Simulation summary

r2SCAN+rVV10 run on lithium dysprosium telluride (LiDyTe2) (P-3m1) finished: mean Li Bader volume = 4.1 Å³, mean Dy Bader volume = 17.5 Å³, mean Te Bader volume = 45.4 Å³
r2SCAN run on Hf2Ni3Rh3 intermetallic (Pmmm) finished: mean Hf Bader volume = 11.8 Å³, mean Ni Bader volume = 12.7 Å³, mean Rh Bader volume = 16.6 Å³